Calculated properties

The reaction Mn(EtCp)2 → C14H17Mn* + H* (by C-H scission; Mn(EtCp)2 = bis(ethylcyclopentadienyl)manganese) on clean (0001) facet of Ru (1.01 nm² cell) was studied in optB88-vdW//r2SCAN+rVV10 (remark: r2SCAN+rVV10 missed its lab check on barriers; crowded by its periodic images; the adsorbed molecule has a nearly broken bond), where its activation barrier (from the adsorbed state) equals 0.31 eV.